r2SCAN run on Sc6AsP3S2 (C2/m) finished: ⟨V_Bader⟩(Sc) = 10.7 Å³, ⟨V_Bader⟩(As) = 28.6 Å³, ⟨V_Bader⟩(P) = 26.9 Å³, ⟨V_Bader⟩(S) = 25.8 Å³
r2SCAN+rVV10 run on Rb2ZrAs2 (Ibam) finished: ⟨V_Bader⟩(Rb) = 32.2 Å³, ⟨V_Bader⟩(Zr) = 17.0 Å³, ⟨V_Bader⟩(As) = 50.0 Å³
r2SCAN run on ScNi2Rh (P4/mmm) finished: ⟨V_Bader⟩(Sc) = 9.2 Å³, ⟨V_Bader⟩(Ni) = 13.2 Å³, ⟨V_Bader⟩(Rh) = 17.6 Å³
r2SCAN run on Cr2Pd6Cu (Fmmm) finished: ⟨V_Bader⟩(Cr) = 10.5 Å³, ⟨V_Bader⟩(Pd) = 16.1 Å³, ⟨V_Bader⟩(Cu) = 11.5 Å³
r2SCAN+rVV10 run on Bi2VSe4 (C2/m) finished: ⟨V_Bader⟩(Bi) = 24.4 Å³, ⟨V_Bader⟩(V) = 12.5 Å³, ⟨V_Bader⟩(Se) = 30.2 Å³
r2SCAN+rVV10 run on NiSe4 (P21/c) finished: ⟨V_Bader⟩(Ni) = 10.8 Å³, ⟨V_Bader⟩(Se) = 24.0 Å³
r2SCAN run on DyCu3Ga2 (P6/mmm) finished: ⟨V_Bader⟩(Dy) = 17.2 Å³, ⟨V_Bader⟩(Cu) = 15.3 Å³, ⟨V_Bader⟩(Ga) = 15.1 Å³
r2SCAN run on BaMg2IrZn (P4/mmm) finished: ⟨V_Bader⟩(Ba) = 30.9 Å³, ⟨V_Bader⟩(Mg) = 10.7 Å³, ⟨V_Bader⟩(Ir) = 51.6 Å³, ⟨V_Bader⟩(Zn) = 23.4 Å³
r2SCAN+U run on VP4O12 (C2/c) finished: ⟨V_Bader⟩(V) = 6.8 Å³, ⟨V_Bader⟩(P) = 2.9 Å³, ⟨V_Bader⟩(O) = 16.2 Å³
r2SCAN run on RbEr(SeO3)Cl2 (P21/c) finished: ⟨V_Bader⟩(Rb) = 29.0 Å³, ⟨V_Bader⟩(Er) = 12.9 Å³, ⟨V_Bader⟩(Se) = 18.3 Å³, ⟨V_Bader⟩(Cl) = 36.5 Å³, ⟨V_Bader⟩(O) = 15.2 Å³
r2SCAN+rVV10 run on Na4Ca2GeAs4 (Cc) finished: ⟨V_Bader⟩(Na) = 10.7 Å³, ⟨V_Bader⟩(Ca) = 14.9 Å³, ⟨V_Bader⟩(Ge) = 17.8 Å³, ⟨V_Bader⟩(As) = 45.0 Å³
r2SCAN run on Sc3RhIr2 (P4/mmm) finished: ⟨V_Bader⟩(Sc) = 9.6 Å³, ⟨V_Bader⟩(Rh) = 22.4 Å³, ⟨V_Bader⟩(Ir) = 24.0 Å³
r2SCAN run on La2TiNbN5 (Cmc21) finished: ⟨V_Bader⟩(La) = 18.1 Å³, ⟨V_Bader⟩(Ti) = 8.1 Å³, ⟨V_Bader⟩(Nb) = 10.5 Å³, ⟨V_Bader⟩(N) = 14.1 Å³
r2SCAN run on Zn3(BO3)2 (P-1) finished: ⟨V_Bader⟩(Zn) = 10.6 Å³, ⟨V_Bader⟩(B) = 1.5 Å³, ⟨V_Bader⟩(O) = 14.9 Å³
r2SCAN run on La3ScNi8 (R3m) finished: ⟨V_Bader⟩(La) = 19.3 Å³, ⟨V_Bader⟩(Sc) = 11.2 Å³, ⟨V_Bader⟩(Ni) = 14.7 Å³
r2SCAN run on CaAu2Al4Si (P4/nmm) finished: ⟨V_Bader⟩(Ca) = 13.9 Å³, ⟨V_Bader⟩(Au) = 36.6 Å³, ⟨V_Bader⟩(Al) = 8.4 Å³, ⟨V_Bader⟩(Si) = 29.7 Å³